Computed values

Calculations on Li₄Cl₃I in R3̄m with HSE03 yield a calculated band gap of 4.05 eV.
Calculations on AlF3 in Pm-3m with HSE06@PBE yield a calculated band gap of 10.08 eV. As measured, AlF3 (R-3c) has a band gap of 11.0 eV (approximate value).
With DFT (PBEsol), we obtain for Mg₃Zn₂O₅ in Immm a calculated band gap of 2.60 eV.
Calculations on Zn₂SSe in R3m with DFT (PBE) yield a calculated band gap of 1.34 eV.
With PBE+D3(BJ), we obtain for GeSiCSn in P3m1 a calculated band gap of 0.00 eV.
With DFT (PBE), we obtain for GeSi₃ in Pmn2₁ a calculated band gap of 0.58 eV.
Calculations on V₃MoO₈ in Immm with DFT (PBEsol) yield a calculated band gap of 0.00 eV.
Calculations on the (001) surface of alpha-molybdenum disilicide (7.8 Å thick film) with vdW-DF-cx yield a calculated band gap of 0.00 eV.
Calculations on the (110) surface of HgTe in F-43m (11.7 Å film) with hybrid DFT (HSE06) yield a calculated band gap of 0.90 eV. In experiments on bulk HgTe (zincblende, F-43m), the band gap is 0.0 eV (298 K, zero-gap, direct).
Calculations on TaSnS₂Se₂ in Pm with DFT (PBEsol) yield a calculated band gap of 0.00 eV.
Calculations on a (100) film of HgZnF4 (about 10 Å thick ({110} on the underlying tetragonal axes), with H for the outermost F) with WC yield a calculated band gap of 0.63 eV.
Calculations on Pb2SnGeCl8 in P2/m with SCAN yield a calculated band gap of 2.86 eV.